Simulation summary

* LaBi<sub>3</sub>Te<sub>6</sub> [C2/m, monoclinic]: HSE06 computed E<sub>g</sub>^dir 1.74 eV, mass density 6.57 g/cm3, energy relative to competing phases 49 meV atom⁻¹
* TaTe<sub>5</sub> [Cmcm, orthorhombic], (041) slab: r2SCAN+rVV10 work function 4.39 eV
* CuTa<sub>3</sub>O<sub>8</sub> [Ibam, orthorhombic]: r2SCANh formation energy from the elements -2.76 eV/atom
* CaReB4 [Pbam]: r2SCAN mass density 7.24 g/cm3, energy relative to competing phases -18 meV atom⁻¹, cohesive energy per atom 6.18 eV/atom
* Li<sub>3</sub>MgZrNb<sub>3</sub>W<sub>4</sub>O<sub>24</sub> [P2, monoclinic]: HSE06 computed E<sub>g</sub>^dir 3.63 eV, computed band gap including spin-orbit coupling 3.55 eV
* D023 HfAl3 [I4/mmm]: the bands' velocities (r2SCAN, with PBEsol's spin-orbit correction) plasma frequency (r2SCAN, with any SOC correction) 4.59 eV
* CsSc<sub>2</sub>TaO<sub>6</sub> [R-3, rhombohedral]: DD-RSH-CAM with spin-orbit coupling computed DD-RSH-CAM E<sub>g</sub>(min. direct) − E<sub>g</sub>(fundamental) 0.09 eV
* Cu<sub>4</sub>Se<sub>5</sub>S [Pmmn, orthorhombic]: r2SCAN average volume per atom 19.3 Å^3/atom
* Bi<sub>3</sub>Ni<sub>2</sub>TaO<sub>9</sub> [P3c1, trigonal]: r2SCAN+U mass density 9.19 g/cm3, energy relative to competing phases 57 meV atom⁻¹
* Y<sub>2</sub>InThN<sub>2</sub> [P6<sub>3</sub>/mmc, hexagonal], (10-11) slab: PBEsol surface energy 1.37 J/m^2
* LiMnF<sub>3</sub> [Pc, monoclinic]: r2SCAN+U average volume per atom 11.2 Å^3/atom
* NdTiTaO6 [Pna21], temperature: 300: r2SCAN largest eigenvalue of κ<sub>lat</sub> (r2SCAN, phonon BTE, T = 300 K) 6.90 W/m·K, r2SCAN-BTE orientationally averaged lattice thermal conductivity at 300 K in the isotopically pure limit 5.08 W/m·K, fractional four-phonon contribution to the inverse lifetime of heat-carrying phonons at 300 K from Boltzmann transport theory at the r2SCAN level 5.0 %, phonon mean free path at which the normalized cumulative κ<sub>L</sub> reaches 0.5 (BTE with r2SCAN, T = 300 K) 40.4 nm, BTE-calculated LTC along the a axis at 300 K using r2SCAN 3.48 W/m·K, κ<sub>ph</sub>(300 K) parallel to b from the Peierls–Boltzmann equation at the r²SCAN level 4.65 W/m·K